Simulation summary

When perovskite SrTiO3 with 2 Na for Sr and 1 O vacancy in 8 formula units (lowest arrangement found, stress-free, space group P1) is calculated with DFT (PBEsol) (remark: not checked against measurements; its symmetry isn't settled), the lowest zone-centre optical mode frequency (39-atom cell, LO–TO splitting neglected) is 21 cm-1 and the Gamma-point frequency of the top optical branch (39-atom cell, nonanalytic term omitted) is 895 cm-1.